Computed values

According to ωB97M-V/SMD//B3LYP-D4, the aqueous cleavage of the Si-Si bond of SiH2-SiH2 in the ring SiH2(SiH2)3 (a cluster model of amorphous silicon) by water (3 additional explicit water molecules, pure water, direct pathway without an adduct) (remark: this method missed its lab check; the change with temperature is unreliable) has a Gibbs energy barrier at 80 °C (largest rise from the reactants or any minimum reached first) of 97.0 kJ/mol, a log10 of the Eyring rate per bond in s⁻¹ (80 °C, in pure water) of -1.5, a Gibbs energy barrier at 160 °C (largest rise from the reactants or any minimum reached first) of 108.5 kJ/mol and a log10 of the Eyring rate per bond in s⁻¹ (160 °C, in pure water) of -0.1.